At the MACE-MPA-0 (machine-learned potential) level, Mg3Ni4Pd2Sb3 (space group Imm2, No. 44) shows a bulk modulus K of 106 GPa.
At the DFT-HSE06 level, TiZn2Sb (space group P4/mmm) shows a bulk modulus K of 91 GPa.
At the PET-OMat-S (machine-learned potential) level, YInW2O8 (space group P-3m1, No. 164) shows a bulk modulus K of 28 GPa.
According to DFT-PBEsol, BaSr2In3Sn3H3 (space group R3) has a bulk modulus K of 39 GPa.
At the DFT-HSE06 level, ZnInAlS4 (space group I-4, No. 82) shows a bulk modulus K of 42 GPa.
According to PET-OMAD-S (machine-learned potential), Cu2HgGeSe3Te (space group Cm, No. 8) has a bulk modulus K of 59 GPa.
According to PET-MAD-S 1.6 (machine-learned potential), VTaAl6 (space group P4/mmm, No. 123) has a bulk modulus K of 130 GPa.
At the rVV10 level, Sb2OSSe (space group C2/m) shows a bulk modulus K of 29 GPa.
At the MACE-MPA-0+D3(BJ) (machine-learned potential) level, MgIn2SnAs4 (space group I-42m, No. 121) shows a bulk modulus K of 59 GPa.
At the rVV10 level, Pt3SO5 (space group R3, No. 146) shows a bulk modulus K of 74 GPa.
According to DFT-r2SCAN, SnGeSi2O8 (space group C2/m, No. 12) has a bulk modulus K of 272 GPa.
At the PET-MAD-S 1.6 (machine-learned potential) level, WCu2Ag (space group P4/mmm, No. 123) shows a bulk modulus K of 164 GPa.